{"formula": "a-In–Ga–Zn–O with cation ratio In:Ga:Zn = 4:1:1", "case": "In atom (with a share of the trapped electrons; neighbours O at 2.11, 2.18 and 2.20 Å; nearest metal In at 2.77 Å; 2.84 Å from the defect) at interstitial H (charge -1; as a hydroxyl; nearest metals Ga at 2.5 Å, Ga at 2.5 Å, In at 2.6 Å, In at 2.7 Å and In at 2.8 Å)", "xc": "LAK on r2SCAN geometries", "remark": "such values missed their lab check, which had only other elements; a learned potential made the glass; the structure isn't a minimum in HSE06; metals trap two of the electrons, and in HSE06 such forms are almost never as stable as charge +1", "nuclear quadrupole interaction constant C_Q(¹¹⁵In) [MHz]": 297, "quadrupolar asymmetry parameter ηQ": 0.47}
{"formula": "monoclinic ZrO₂", "sg": "#14", "case": "silicon atom occupying a zirconium lattice site neighboring a nitrogen atom occupying an oxygen lattice site, charge -1, at a 4-fold site of O, C1 symmetry, local vibrational mode: the highest of 3, mainly a stretch of O-Si", "xc": "RPBE at r2SCAN's lattice", "remark": "its lab check passed, but had no case like this", "mode frequency (harmonic) [1/cm]": 839}